DFT results

## amorphous InGaZnO4 with a low mass density of 4.75 g cm⁻³, In atom (bonded to 5 O at 2.04 to 2.32 Å), defect-free, quenched sample 4
r2SCAN with semicore states results
remark: such values missed their lab check, which had only other elements; a learned potential made the glass; the sign means little, as η is near 1
¹¹⁵In C_Q: -327 MHz

## amorphous 3:1:1 indium-gallium-zinc oxide, In atom (bonded to 5 O; 3.93 Å from the defect) at an O vacancy (charge +2; the missing O was bonded to 2 In and 1 Ga; nearest metals Ga at 1.9 Å, In at 2.2 Å, In at 2.2 Å, In at 3.4 Å and In at 3.8 Å)
HSE06 on r2SCAN geometries results
remark: such values missed their lab check, which had only other elements; a learned potential made the glass; includes a lasting rearrangement of the glass
¹¹⁵In C_Q: -280 MHz